Calculated properties

rhombohedral TiVO3 (R-3, no. 148) (temperature: 600) was studied in HSE06, where its four-phonon scattering fraction for heat-carrying phonons at 600 K (BTE, HSE06) equals 7.1 % and its Λ at κ_cum/κL = 0.5 (HSE06 phonon BTE, 600 K) equals 23.9 nm.